First-principles data

[r2SCAN meta-GGA] tetragonal Co6LuScTi4 in I4/mmm, #139, under 5 GPa: density of states within about 0.4 eV of the Fermi energy = 0.442 states/eV per atom, spin polarisation in the vicinity of the Fermi level = 63.00 %, largest on-site spin moment = 1.264 μB
[r2SCAN meta-GGA] Sc3FeO in Pm-3m: density of states within about 0.4 eV of the Fermi energy = 0.830 states/eV per atom, spin polarisation in the vicinity of the Fermi level = 11.27 %, max. Γ phonon freq. (computed cell) = 453.1 cm-1, largest on-site spin moment = 2.877 μB